| compound | space group | system | theory | result |
|---|---|---|---|---|
| AuTh | Cmcm, no. 63 | under biaxial strain of +1.5% in the (001) plane | rVV10+SOC | density of states within about 0.2 eV of the Fermi energy 1.100 states/eV per atom; average Fermi velocity 3.014 10⁵ m/s |
| ZrSi4C3Ge2 | R3m, no. 160 | under an applied pressure of 8 GPa | PET-OMat-S (machine-learned potential) | cell volume per atom 14.4 Å³ per atom |
| MnNa5SO2 | P4/mmm, no. 123 | - | DFT (PBEsol) | net magnetization 0.44 μB per atom |
| Heusler InCo2Fe | Fm-3m, no. 225 | - | DFT (PBEsol) | min. optical phonon freq. at Γ (imag. as negative) 180.1 cm^-1 |
| Zn6SeSTe4 | C222, no. 21 | - | PET-MAD-S 1.6+D3(BJ) (machine-learned potential) | heat of formation -0.66 eV/atom |
| LuNiF6 | P42/mcm | - | DFT (r2SCAN) | max. atomic spin moment ms 2.230 μ_B |
| Ni2Ge (dinickel germanide) | Pnma, no. 62 | - | DFT (PBE) | cell volume per atom 12.0 Å³ per atom |
| Ni5PdCoFe7 | P4mm, no. 99 | - | WC | density of states within about 0.4 eV of the Fermi energy 0.930 states/eV per atom; electron spin polarization in an energy window around EF -26.81 %; max. atomic spin moment ms 2.670 μ_B |